First-principles data

NV⁻ in 3C-SiC (cap: Ge+Ge, back: C) at strain ε = (−2, −2, +0.5)% was studied in ΔSCF r²SCAN, where its ZPL position equals 1.077 eV.

Within DFT-HSE06, Mg2Au3TaO6 (magnesium gold tantalum oxide) [C2/m] is found to have a computed band-gap energy of 1.94 eV.

Within r²SCAN+rVV10, SrBNCl2 [P-3m1] is found to have a ΔH_f of -2.29 eV atom⁻¹.

A (112)-oriented surface of D022-Ga3Ti was studied in r²SCAN+rVV10, where its specific surface energy equals 1.57 J/m^2.

Within DFT-PBE, a (11-20)-oriented surface of AlB2-type zirconium boride [P6/mmm] is found to have a specific surface energy of 3.48 J/m^2.

the Tb-Ni-Tl compound Tb5Ni2Tl [I4/mcm] was studied in DFT-r2SCAN, where its mean atomic volume equals 24.6 Å3/atom.

A (103)-oriented surface of SrPd2Ge2 (strontium palladium germanide) [I4/mmm] was studied in r²SCAN+rVV10, where its work function Φ equals 3.71 eV.

The (310) surface of LiAl [Pm-3m] was studied in r²SCAN+rVV10, where its specific surface energy equals 0.91 J/m^2.